First-principles data

* GeBi2SeTe3, sheet: HSE06 hybrid DFT calculated smallest direct gap 0.775 eV
* NbSSe, two-dimensional crystal, bilayer, 180° twist, Se above a hollow site: DFT (PBE) density of states within about 0.2 eV of the Fermi level 0.874 states/eV per atom
* O3Sc2 in P-3m1: DFT (PBEsol) density 4.239 g/cm³, mean distance to the nearest neighbour 2.093 Å, lattice constant a 3.356 Å, lattice constant c 5.538 Å, mean distance from Sc to its 7 nearest neighbours 2.200 Å [experiment: O3Sc2 (body-centred cubic, Ia-3): density = 3.864 g/cm³]
* AlInMnNi in P4/mmm, 4 + 4 superlattice: PET-OMat-S (machine-learned potential) energy of formation -0.2 eV per atom
* CdMg2P2 in P-4m2: MACE-MPA-0 (machine-learned potential) energy of formation -0.4 eV per atom
* BN, two-dimensional crystal, bilayer, 180° twist, N on top of B: HSE06 hybrid DFT (remark: doubtful: the step to a band edge, which was taken from another method's bands, may not hold here) calculated smallest direct gap 6.091 eV
* CoHfPZr in Pm, (1,1) superlattice: DFT (PBEsol) density of states within about 0.4 eV of the Fermi level 0.790 states/eV per atom
* CoPt in P4/nmm, (2,2) superlattice: EAM (force field) bulk modulus 218 GPa